Q: What does r²SCAN+rVV10 give for C₂H₆ adsorbed on silanol-terminated α-cristobalite SiO₂(101), 4.9 single (non-geminal) silanols per nm² (coverage 0.61 per nm², intact)?
A: The shortest non-bonded adsorbate H to surface O distance is 2.71 angstrom, the largest-magnitude change in C-H bond length on adsorption (signed) is 0.001 angstrom and the largest adsorption-induced change in C-C bond length is 0.000 angstrom.

Q: What does r²SCAN+rVV10 give for CrCp2 adsorbed on hydroxylated α-Al2O3(0001), with 15.3 bridging OH per nm² (coverage 0.73 per nm², intact)?
A: The shortest non-bonded adsorbate H to surface O distance is 2.27 angstrom and the largest-magnitude change in Cr-C bond length on adsorption (signed) is 0.029 angstrom.